First-principles data

Q: What does r²SCAN-L give for tetragonal Pd4GeSe8 (I-4m2, tetragonal)?
A: The density of states within about 0.4 eV of the Fermi energy is 0.550 states/eV per atom.

Q: What does DFT (r2SCAN) give for substitutional Al on the Ru site (Al_Ru) in monoclinic LiAg3Ru2O6 (C2/m, monoclinic) (substituted fraction x = 1/6)?
A: The cell parameter a is 5.170 Å, the cell length b is 8.947 Å, the cell parameter along the c axis is 6.511 Å, the mean distance between the dopant and its 6 nearest neighbours is 1.914 Å and the relative change in volume per atom is -1.177 %.